Calculations on Ge_O (site 1 of 2) in orthorhombic perovskite lanthanum gallate (sublattice concentration 1/24) with r2SCAN meta-GGA yield a substitutional energy of 9.56 eV.
Calculations on orthorhombic Al2 Au1 Ga1 Y3 Zn2 (space group Amm2) with r2SCAN meta-GGA yield a theoretical VBM–CBM gap of 0.00 eV.
With r2SCAN meta-GGA, we obtain for monoclinic Rb1 Sc5 Se1 Te7 (space group Cm) a formation energy from the elements of -1.55 eV atom⁻¹.
With HSE06 hybrid DFT, we obtain for Cl_S (site 1 of 5) in rhombohedral Cd2 S5 Te2 Zn5 (space group R3m) (sublattice concentration 1/15) a theoretical largest energy gap near the Fermi level of 0.934 eV and a theoretical highest occupied to lowest unoccupied eigenvalue gap of 0.000 eV.
With DFT (PBEsol), we obtain for Ca4CoNi3O4 (space group Fmmm) a formation energy from the elements of -1.45 eV atom⁻¹.
Calculations on a (010) film of thallium fluoride (TlF) (roughly 9 Å in thickness, outermost Tl sites occupied by K) with rVV10 yield an electron affinity χ of 1.58 eV.
Calculations on Zr substituting for Cu in PtCu3 (space group Pm-3m) (1 in 24) with HSE06 hybrid DFT yield a density of states within about 0.4 eV of the Fermi energy of 0.203 states/eV per atom.
With HSEsol, we obtain for monoclinic Ba2 Br2 C1 N2(010) (space group C2/m) (t_film = 9.2 Å) a theoretical VBM–CBM gap of 4.04 eV.
Calculations on v_Zr⁰ in trigonal O1 Zr2 (space group P-31m) (27-atom simulation cell, Zr-rich chemical potentials) with r2SCAN meta-GGA yield a defect formation energy of 3.21 eV.
Calculations on Sb substituting for Bi in LaNiBi (space group P63/mmc) (1 in 12) with HSEsol yield a density of states within about 0.4 eV of the Fermi energy of 0.335 states/eV per atom.
With r2SCAN meta-GGA, we obtain for Mo_Ti in β-aluminum titanate (space group Cmcm) (sublattice concentration 1/6) a theoretical largest energy gap near the Fermi level of 2.303 eV and a theoretical highest occupied to lowest unoccupied eigenvalue gap of 1.042 eV.
With SevenNet-l3i5 (machine-learned potential), we obtain for a neutral Sr vacancy (next to 6 Cu, 1 Ga and 6 Sr) in Sr4Cu3Ga (space group Pmm2) (32-atom cell, from the pure elements) a defect formation energy of 1.34 eV.